Calculated properties

Task: estimate the PBEsol on HSE06 geometries result for magnesium-site sodium paired with an interstitial hydrogen atom in MgO (charge -1, spin 1/2, about C3v symmetry, nucleus: H with 1 Na at 1.84 Å, 3 Mg at 1.86 Å and 4 O at 1.95 to 2.00 Å, part of the defect and with the most spin) (remark: this charge is never the stable one).
Answer: isotropic component of the ¹H hyperfine tensor 1077 MHz, ¹H anisotropic hyperfine constant b (A∥ = a + 2b) -0.40 MHz and Voronoi atomic spin population ρ 0.479 electrons

Task: estimate the r2SCAN on HSE06 geometries result for Ge on Y's site next to interstitial H in cubic Y2O3 in Ia-3 (charge +1, spin 1/2, on the Y site with 6 O at a mean 2.28 Å, about C1 symmetry, nucleus: H with 1 O at 0.98 Å and 2 Y at 2.58 to 2.73 Å, part of the defect, 2.11 Å from the atom with the most spin) (remark: this charge is never the stable one).
Answer: isotropic component of the ¹H hyperfine tensor -17.3 MHz, ¹H anisotropic hyperfine constant b (A∥ = a + 2b) 24.3 MHz and Voronoi atomic spin population ρ 0.153 electrons

Task: estimate the r2SCAN on HSE06 geometries result for Se on Si's site next to interstitial H in diamond cubic Si in Fd-3m (charge 0, spin 1/2, about C3v symmetry, nucleus: H with 1 Si at 1.53 Å, part of the defect, 5.96 Å from the atom with the most spin) (remark: the cell is far too small for this state).
Answer: isotropic component of the ¹H hyperfine tensor 9.84 MHz, ¹H anisotropic hyperfine constant b (A∥ = a + 2b) 0.08 MHz and Voronoi atomic spin population ρ 0.004 electrons

Task: estimate the r2SCAN on HSE06 geometries result for silicon-site aluminum paired with an interstitial hydrogen atom in zircon-type HfSiO₄ (charge +1, spin 1/2, about C1 symmetry, nucleus: H with 1 O at 0.98 Å and 1 Hf at 2.51 Å, part of the defect, 2.52 Å from the atom with the most spin).
Answer: isotropic component of the ¹H hyperfine tensor 0.73 MHz, ¹H anisotropic hyperfine constant b (A∥ = a + 2b) 2.93 MHz and Voronoi atomic spin population ρ 0.000 electrons

Q: What does DD-PBE0 on HSE06 geometries give for Ta on Hf's site next to interstitial H in HfO2 in Pca21 (charge -1, spin 1/2, about C1 symmetry, nucleus: H with 1 Ta at 1.82 Å and 2 Hf at 2.02 to 2.44 Å, part of the defect, 1.82 Å from the atom with the most spin) (remark: the electron may be partly the host's own)?
A: The isotropic component of the ¹H hyperfine tensor is -25.3 MHz, the ¹H anisotropic hyperfine constant b (A∥ = a + 2b) is 7.72 MHz and the Voronoi atomic spin population ρ is 0.049 electrons.

Q: What does PBEsol on HSE06 geometries give for a vacancy on the aluminum sublattice paired with an interstitial hydrogen atom in theta-Al₂O₃ in C2/m (charge +1, spin 3/2, on the Al site with 4 O at a mean 1.77 Å, about Cs symmetry, nucleus: H with 1 O at 0.96 Å, part of the defect, 6.31 Å from the atom with the most spin)?
A: The isotropic component of the ¹H hyperfine tensor is -0.14 MHz, the ¹H anisotropic hyperfine constant b (A∥ = a + 2b) is 0.70 MHz and the Voronoi atomic spin population ρ is 0.001 electrons.

Q: What does HSE06 give for La on Zr's site next to interstitial H in monoclinic ZrO2 in P21/c (charge -1, spin 1/2, about C1 symmetry, nucleus: H with 1 O at 0.98 Å and 2 Zr at 2.37 to 2.49 Å, part of the defect, 2.37 Å from the atom with the most spin) (remark: this charge is never the stable one)?
A: The isotropic component of the ¹H hyperfine tensor is 22.4 MHz, the ¹H anisotropic hyperfine constant b (A∥ = a + 2b) is 2.60 MHz, the Voronoi atomic spin population ρ is 0.018 electrons and the integrated s spin density inside the atomic PAW sphere is 0.005 electrons.

Task: estimate the PBEsol on HSE06 geometries result for Si on B's site next to interstitial H in BN in F-43m (charge +1, spin 1/2, about C3v symmetry, nucleus: H with 3 B at 1.60 Å, 1 Si at 1.63 Å and 3 N at 1.79 Å, part of the defect and with the most spin) (remark: this charge is never the stable one).
Answer: isotropic component of the ¹H hyperfine tensor 1076 MHz, ¹H anisotropic hyperfine constant b (A∥ = a + 2b) 10.2 MHz and Voronoi atomic spin population ρ 0.427 electrons

Task: estimate the r2SCAN on HSE06 geometries result for zinc-site silver paired with an interstitial hydrogen atom in ZnO (charge +1, spin 1/2, about Cs symmetry, nucleus: H with 1 O at 0.97 Å and 1 Ag at 2.05 Å, part of the defect, 2.05 Å from the atom with the most spin) (remark: sensitive to the k-mesh).
Answer: isotropic component of the ¹H hyperfine tensor 0.41 MHz, ¹H anisotropic hyperfine constant b (A∥ = a + 2b) 2.37 MHz and Voronoi atomic spin population ρ -0.006 electrons

Task: estimate the PBEsol on HSE06 geometries result for magnesium on a lattice site paired with an interstitial hydrogen atom in cubic diamond (C) (charge +1, spin 1, about C3v symmetry, nucleus: H with 1 C at 1.01 Å and 1 Mg at 1.58 Å, part of the defect, 2.22 Å from the atom with the most spin).
Answer: isotropic component of the ¹H hyperfine tensor 0.23 MHz, ¹H anisotropic hyperfine constant b (A∥ = a + 2b) 0.19 MHz and Voronoi atomic spin population ρ 0.042 electrons

Task: estimate the DD-PBE0 on HSE06 geometries result for gallium-site calcium paired with an interstitial hydrogen atom in GaN (charge +1, spin 1/2, about C1 symmetry, nucleus: H with 1 N at 1.02 Å, part of the defect, 4.76 Å from the atom with the most spin).
Answer: isotropic component of the ¹H hyperfine tensor 0.31 MHz, ¹H anisotropic hyperfine constant b (A∥ = a + 2b) 0.62 MHz and Voronoi atomic spin population ρ 0.000 electrons

Task: estimate the r2SCAN on HSE06 geometries result for hafnium-site tantalum paired with an interstitial hydrogen atom in ordered Hf₀.₅Zr₀.₅O₂ in Pc (polar orthorhombic phase, Hf and Zr in alternate (001) planes, charge +1, spin 1/2, about C1 symmetry, nucleus: H with 1 O at 0.98 Å, 1 Zr at 2.42 Å and 1 Hf at 2.44 Å, part of the defect, 2.74 Å from the atom with the most spin) (remark: this charge is never the stable one).
Answer: isotropic component of the ¹H hyperfine tensor 3.42 MHz, ¹H anisotropic hyperfine constant b (A∥ = a + 2b) 4.55 MHz and Voronoi atomic spin population ρ 0.021 electrons